Simulation summary

1. tetragonal KNbO₃(001) film (space group P4mm) between two short-circuited NbO₂-terminated SrNbO₃(001) electrodes, 17 cation planes thick, ending in KO, cubic perovskite SrNbO3 strained to fit the film, started as one domain, polarity named as it started, at the interface that the polarization points away from: r²SCAN+rVV10 (remark: not checked against measurements; the film split into two opposed domains, so its polarization and field are only means) areal density of K(film)–Nb(electrode) contacts 25.4 per nm², minimum distance between K in the film and Nb in the electrode 3.47 Å, average length of interfacial contacts between K atoms of the film and Nb atoms of the electrode 3.47 Å, areal density of K(film)–Sr(electrode) contacts 6.3 per nm², minimum distance between K in the film and Sr in the electrode 4.05 Å, average length of interfacial contacts between K atoms of the film and Sr atoms of the electrode 4.05 Å